First-principles data

Q: What does hybrid DFT (HSE06) give for B on Mg's site next to Na on Mg's site in MgO (Fm-3m) (in its lowest form at each charge) (remark: the supercell may bias an open shell's anisotropy; a charge isn't stable at this strain; not checked against measurements)?
A: The change in formation energy at +2% biaxial strain in the (001) plane in the most favourable orientation (charge -1, Fermi level at the valence band top) is -262 meV.

Task: estimate the hybrid DFT (HSE06) result for S on Si's site next to S on Si's site in diamond cubic Si (Fd-3m) (in its lowest form at each charge) (remark: a charge isn't stable at this strain).
Answer: change in formation energy at +2% biaxial strain in the (001) plane in the most favourable orientation (charge 0) -126 meV

Task: estimate the hybrid DFT (HSE06) result for a substitutional Cr impurity at the Ga site (Cr_{Ga}) in zinc blende GaSb (F-43m, No. 216) (lowest-energy configuration for each charge state) (remark: a charge isn't stable at this strain; not checked against measurements).
Answer: change in formation energy at +2% biaxial strain in the (001) plane in the most favourable orientation (charge 0) -94 meV